Simulation summary

## cubic V3Ni [Pm-3n], manganese on the nickel site (Mn_Ni), 1/8 substitution
r2SCAN results
average DOS within approximately ±0.4 eV of the Fermi level: 1.151 states/eV per atom

## tetragonal Ag2ZnIn [I4/mmm], gold on the silver site (Au_Ag), 1/16 substitution
BEEF-vdW results
average DOS within approximately ±0.4 eV of the Fermi level: 0.303 states/eV per atom

## cubic TiTaCr4 [F-43m], neutral vacancy on the chromium sublattice (V_Cr), supercell of 24 atoms
LAK results
average DOS within approximately ±0.4 eV of the Fermi level: 0.722 states/eV per atom

## tetragonal ZrIrIn5 [P4/mmm], yttrium on the zirconium site (Y_Zr), 1/4 substitution
HSE06 results
average DOS within approximately ±0.4 eV of the Fermi level: 0.328 states/eV per atom